| crystal | space group | system | functional | remark | a_iso(²⁷Al) [MHz] | ²⁷Al dipolar hyperfine coupling b (A∥ = a_iso + 2b) [MHz] |
|---|---|---|---|---|---|---|
| θ-Al2O3 | C2/m | Hf on Al's site next to Mg on Al's site, charge +1, spin 1/2, on the Al site with 6 O at a mean 1.93 Å and the Al site with 6 O at a mean 1.93 Å, about C1 symmetry, nucleus: Al with 6 O at 1.87 to 1.96 Å, 1.96 Å from the atom with the most spin | r²SCAN on HSE06 geometries | HSE06, which gave the structure, may spread the hole too far; the isotropic part lacks core polarization | -13.3 | 0.62 |
| AlN | - | Ti_{Al}–Si_{Al} pair, charge -1, spin 3/2, about C1 symmetry, nucleus: Al with 4 N at 1.84 to 1.95 Å, 2.9 Å from the atom with the most spin | PBEsol on HSE06 geometries | the isotropic part lacks core polarization | 3.54 | 2.15 |